DFT results

Within EAM (force field), CoAl₆ (No. 12) is found to have a lowest optical phonon at the zone centre (negative if imaginary) of 97.92 cm⁻¹.
Within PET-MAD-S 1.6 (machine-learned potential), HfTiN (No. 65) is found to have a lowest optical phonon at the zone centre (negative if imaginary) of 28.83 cm⁻¹.
Within PET-MAD-S 1.6 (machine-learned potential), ordered PtGe₀.₅Si₀.₅ (No. 51) is found to have a lowest optical phonon at the zone centre (negative if imaginary) of 43.20 cm⁻¹.
Tl₃Cl₂I (No. 187) was studied in MACE-MPA-0 (machine-learned potential), where its lowest optical phonon at the zone centre (negative if imaginary) equals 18.72 cm⁻¹.
HfMoCN (No. 156) was studied in DFT-LDA, where its lowest optical phonon at the zone centre (negative if imaginary) equals 149.6 cm⁻¹.
ordered Cd₀.₇₅Zn₀.₂₅Cl₂ (No. 12) was studied in MACE-MPA-0+D3(BJ) (machine-learned potential), where its lowest optical phonon at the zone centre (negative if imaginary) equals 36.01 cm⁻¹.
Within PET-OMat-S (machine-learned potential), WTiIr2O8 (Immm) is found to have a lowest optical phonon at the zone centre (negative if imaginary) of 95.56 cm⁻¹.
Within PET-OMat-S (machine-learned potential), PtPdSi2 (Pmc21) is found to have a lowest optical phonon at the zone centre (negative if imaginary) of 36.57 cm⁻¹.